Computed values

clean (110) surface of RuAl, surface Ru atom (bonded to 6 Al and 4 Ru, and to N of the adsorbate; 0.2 Å above the adsorbate-free surface's top heavy atom) beside intact adsorbed N2, adsorbed at a surface density of 1.00 × 10¹⁴ per cm²
functional: r2SCAN ΔSCF on r2SCAN+rVV10 geometries
remark: its lab check passed, but had no case like this; its calibration, in a metal, may not carry over
EB(Ru 3d5/2) (EF = 0, calibrated to one experimental line): 279.10 eV

Ru(0001) with one fcc-bound H atom per top-layer Ru atom, surface Ru atom (bonded to 2 H and 9 Ru, and to O of the adsorbate; level with the adsorbate-free surface's top heavy atom; one of 3 alike) beside reacted HCHO (turned into CH3O (with H from the slab, on Ru)), adsorbed at a surface density of 0.99 × 10¹⁴ per cm²
functional: r2SCAN ΔSCF on r2SCAN+rVV10 geometries
remark: other products may be lower
EB(Ru 3d5/2) (EF = 0, calibrated to one experimental line): 279.99 eV
XPS chemical shift of Ru 3d5/2 from the substrate component: -0.01 eV
Ru 3d5/2 core-level shift excluding final-state screening, relative to the same line of the substrate: 0.04 eV
core-hole screening contribution to the Ru 3d5/2 BE shift relative to the substrate signal: -0.05 eV

H-terminated Si(111) (one H per top-layer Si atom), Ru atom (in H2O4Ru; bonded to 4 O, and to 3 Si of the surface) of reacted RuO4 (split into Ru (on Si), 2 × OH (with H from the slab, on Si) and 2 × O (on Si)), adsorbed at a surface density of 0.87 × 10¹⁴ per cm²
functional: r2SCAN ΔSCF on r2SCAN+rVV10 geometries
remark: its lab check passed, but had no case like this; its calibration, in a metal, may not carry over; other products may be lower; less sure, as electrons probably drifted into a level that the hole pulls down; less sure for a transition metal in a compound
Ru 3d5/2 XPS binding energy referred to the vacuum level of the surface before adsorption and calibrated to a single measured peak: 283.39 eV

Si0.5Ge0.5(100)-(2×1) with the dangling bond of every dimer atom saturated by one H, Ru atom (in C12H15Ru; bonded to H and 7 C, and to Si of the surface) of reacted (benzene)(1,3-cyclohexadiene)ruthenium (turned into C12H15Ru (with H from the slab, on Si)), adsorbed at a surface density of 0.82 × 10¹⁴ per cm²
functional: HSE06 ΔSCF on r2SCAN+rVV10 geometries
remark: its lab check passed, but had no case like this; one random arrangement of the alloy; its calibration, in a metal, may not carry over; other products may be lower; less sure for a transition metal in a compound
Ru 3d5/2 XPS binding energy referred to the vacuum level of the surface before adsorption and calibrated to a single measured peak: 284.59 eV

adsorbate-free Co(0001), Ru atom (in C10H9Ru; bonded to 10 C) of reacted RuCp2 (split into C10H9Ru (on Co) and H (on Co)), adsorbed at a surface density of 1.19 × 10¹⁴ per cm²
functional: PBEsol ΔSCF on r2SCAN+rVV10 geometries
remark: its lab check passed, but had no case like this; its calibration, in a metal, may not carry over; other products may be lower; less sure for a transition metal in a compound
EB(Ru 3d5/2) (EF = 0, calibrated to one experimental line): 280.35 eV

amorphous InGaZnO4 with 6.9 OH groups/nm², Ru atom (in a molecule with no bond to the surface; bonded to 10 C) of intact adsorbed Ru(EtCp)2, adsorbed at a surface density of 0.86 × 10¹⁴ per cm²
functional: HSE06 ΔSCF on r2SCAN+rVV10 geometries
remark: its lab check passed, but had no case like this; one small patch, and a learned potential made the glass; the surface is metastable, as it has a lower form; its calibration, in a metal, may not carry over; less sure for a transition metal in a compound
Ru 3d5/2 XPS binding energy referred to the vacuum level of the surface before adsorption and calibrated to a single measured peak: 285.21 eV

hydroxylated monoclinic ZrO2(-111), with 4.5 bridging OH per nm², Ru atom (bonded to 4 O, and to 2 O of the surface) of intact adsorbed RuO4, coverage 0.75 per nm²
functional: PBEsol ΔSCF on r2SCAN+rVV10 geometries
remark: its lab check passed, but had no case like this; its calibration, in a metal, may not carry over; a bond of the surface opens; less sure, as electrons probably drifted into a level that the hole pulls down; functionals disagree widely; less sure for a transition metal in a compound
Ru 3d5/2 XPS binding energy referred to the vacuum level of the surface before adsorption and calibrated to a single measured peak: 291.18 eV

bare Ir(111), Ru atom (bonded to 4 O, and to Ir of the surface) of intact adsorbed RuO4, coverage 0.98 per nm²
functional: RPBE ΔSCF on r2SCAN+rVV10 geometries
remark: its lab check passed, but had no case like this; its calibration, in a metal, may not carry over; at best metastable, as a reacted form is lower; less sure for a transition metal in a compound
EB(Ru 3d5/2) (EF = 0, calibrated to one experimental line): 282.11 eV